Compound & Space group & Case & Theory & Remark & Result \\
\hline
Mo2C & Pbcn & Bi on C's site & r2SCAN meta-GGA & - & Bader charge of Bi -0.26 e; magnetic moment of Bi 0 μB; relaxation volume 21.7 Å³; shortest Bi-Mo distance 2.52 Å; shortest Bi-C distance 2.81 Å \\
NbSi$_{2}$ & P6$_{2}$22 & vacancy-assisted bismuth migration, substituting for Si, as a complex with a vacant Si site & r2SCAN meta-GGA & - & Bader charge of Bi (in the lowest state) -0.24 e; magnetic moment of Bi (in the lowest state) 0 μB; relaxation volume (in the lowest state) 10.6 Å³; shortest Bi-Nb distance (in the lowest state) 2.67 Å; shortest Bi-Si distance (in the lowest state) 2.76 Å \\
substitutional bismuth on an tungsten site in a-W$_{64}$B$_{20}$N$_{16}$ & - & site-averaged & r2SCAN meta-GGA & a learned potential made the glass & Bader charge of Bi 0.28 e; Bader volume of Bi 18.1 Å³; magnetic moment of Bi 0 μB; distance from Bi to its nearest atom 2.40 Å \\